- ordered BeSn0.5Si0.5As2 [I-4], -0.8% biaxial strain in the (110) plane: PET-OMat-S (machine-learned potential) lowest zone-center optical phonon frequency (negative if imaginary) 93.39 cm-1
- ZnNaRb2F6 [Fm-3m]: r2SCAN meta-GGA lowest zone-center optical phonon frequency (negative if imaginary) 93.46 cm-1
- CuIr2W [I4/mmm]: HISS lowest zone-center optical phonon frequency (negative if imaginary) 132.9 cm-1
- Sc3Bi2AgSe8 [R3m]: DFT (PBEsol) lowest zone-center optical phonon frequency (negative if imaginary) 43.08 cm-1
- L12 titanium trialuminide, +0.5% biaxial strain in the (001) plane: HSE03 lowest zone-center optical phonon frequency (negative if imaginary) 261.4 cm-1
- KHSe [R3m]: DFT (PBEsol) lowest zone-center optical phonon frequency (negative if imaginary) 90.24 cm-1, orientationally averaged electronic relative permittivity ε_r,∞ 3.365, static refractive index n(0) averaged over directions 1.834
- AgLiPtSb [F-43m], on the lattice of PtPdAgSb: r2SCAN meta-GGA lowest zone-center optical phonon frequency (negative if imaginary) 92.29 cm-1
- TlRbO2 [R3m]: SOGGA lowest zone-center optical phonon frequency (negative if imaginary) 66.41 cm-1
- PtAu3 [C2/m], +1.2% biaxial strain in the (001) plane: r2SCAN meta-GGA lowest zone-center optical phonon frequency (negative if imaginary) 53.87 cm-1
- Ag5ZrO3 [P31m]: DFT (PBEsol) lowest zone-center optical phonon frequency (negative if imaginary) 54.03 cm-1
- ordered Sn0.8Ge0.2Te [I4], +2.25% shear strain between [100] and [001]: PET-OMat-S (machine-learned potential) lowest zone-center optical phonon frequency (negative if imaginary) 37.84 cm-1
- ordered Ga0.6Al0.4P0.4Sb0.6 [R3m]: PET-MAD-S 1.6 (machine-learned potential) lowest zone-center optical phonon frequency (negative if imaginary) 37.83 cm-1, Tr(κ_L)/3 at 300 K 17.67 W/(m K), lattice contribution to the thermal conductivity normal to the c axis at 300 K 20.73 W/(m K), isotopically pure lattice thermal conductivity κ_pure at 300 K, averaged over x, y and z 17.96 W/(m K)
- CoSr2O3 [Immm], on the lattice of Ca2CoO3: DFT (PBEsol) lowest zone-center optical phonon frequency (negative if imaginary) 139.6 cm-1
- Pd5Co [P-62m]: HSE06 hybrid DFT (remark: doubtful: the run may have ended in a false, metastable or unconverged electronic or spin state) lowest zone-center optical phonon frequency (negative if imaginary) -183.1 cm-1
- Cu2Sr2SSeF2 [P4mm]: SevenNet-l3i5 (machine-learned potential) lowest zone-center optical phonon frequency (negative if imaginary) 54.85 cm-1
- Rb2KTeH [P4/mmm]: DFT (PBEsol) lowest zone-center optical phonon frequency (negative if imaginary) 42.81 cm-1, orientationally averaged electronic relative permittivity ε_r,∞ 4.019, static refractive index n(0) averaged over directions 2.005, signed birefringence (n_ε − n_ω) -0.012